Simulation summary

With HSE06 hybrid DFT, we obtain for a (11-20)-oriented Sc2InSe surface (No. 166) (7.3-Å-thick slab) (remark: doubtful: it includes the strain energy of another functional's geometry) a surface formation energy of 1.0 J m⁻².